Computed values

At the r²SCAN+rVV10 level, a Si atom (in SiH; bonded to H, and to 3 Rh of the surface) of reacted SiH2 (split into SiH (on Rh) and H (on Rh)) on bare Rh(111) (coverage 1.01 per nm²) (remark: other products may be lower) shows a length of the Si–H bond of 1.49 Å, a min. Si-Rh bond length (to surface) of 2.28 Å, a longest Si–Rh(surf) bond length of 2.29 Å and a vertical position with respect to the top non-H surface atom prior to adsorption of 1.7 Å.
According to r²SCAN+rVV10, a surface Si atom (bonded to H and 2 Si, and to O of the adsorbate; 1.3 Å above the adsorbate-free surface's top heavy atom) beside reacted H2O2 (split into 2 × OH (on Si)) on Si(110):H with a single H on every topmost Si atom (adsorbed at a surface density of 0.80 × 10¹⁴ per cm²) (remark: other products may be lower) has a length of the Si–H bond of 1.50 Å, a min. Si-Si bond distance of 2.37 Å, a longest Si–Si bond length of 2.38 Å and a surface–adsorbate Si–O bond length of 1.68 Å.
According to r²SCAN+rVV10, a Si atom (bonded to H and Cl, and to 3 Mo of the surface) of intact adsorbed SiH3Cl on pristine molybdenum (110) substrate (adsorbed at a surface density of 0.89 × 10¹⁴ per cm²) (remark: at best metastable, as a reacted form is lower) has a length of the Si–H bond of 1.69 Å, a length of the Si–Cl bond of 2.06 Å, a min. Si-Mo bond length (to surface) of 2.49 Å, a longest Si–Mo(surf) bond length of 2.60 Å and a vertical position with respect to the top non-H surface atom prior to adsorption of 1.9 Å.